DFT results

PBEsol+DMFT run on lautite (CuAsS), Fe on the Cu site (Fe_Cu), 1 out of 8 finished: largest lasting moment of a d shell in the paramagnet = 2.687 μB, largest instantaneous moment of a d shell = 2.806 μB
PBEsol+DMFT run on TiAu2Al, film with its surfaces parallel to the (110) planes, ca. 9 Å thick, outermost aluminum exchanged for gallium finished: largest lasting moment of a d shell in the paramagnet = 0.840 μB, largest instantaneous moment of a d shell = 1.787 μB, mass enhancement of the quasiparticles = 1.671
PBEsol+DMFT run on L12 TiPt3 (Pm-3m) finished: largest lasting moment of a d shell in the paramagnet = 0.103 μB, largest instantaneous moment of a d shell = 1.554 μB
PBEsol+DMFT run on cubic CsVF3 finished: largest lasting moment of a d shell in the paramagnet = 2.970 μB, largest instantaneous moment of a d shell = 3.003 μB